Calculated properties

We ran DFT-r2SCAN on CdZnSSe in P3m1 (-1.6% uniaxial strain along [0001]) and found that its mean atomic volume is 24 A^3/atom.

When In3As2Sb in I-4m2 is calculated with PET-MAD-S 1.6 (machine-learned potential), the mean atomic volume is 30 A^3/atom.